{"compound": "NiPd2Zn5", "space_group": "I4/mmm", "method": "DFT (r2SCAN)", "ΔH_f [eV/atom]": -0.34}
{"compound": "Nb2CoRh", "space_group": "P4/mmm", "method": "DFT (r2SCAN)", "ΔH_f [eV/atom]": -0.22}
{"compound": "GeCl4", "space_group": "P21/c", "method": "r2SCAN+rVV10", "ΔH_f [eV/atom]": -1.16}
{"compound": "C4H5NO2S2", "space_group": "P212121", "method": "r2SCAN+rVV10", "ΔH_f [eV/atom]": -0.35}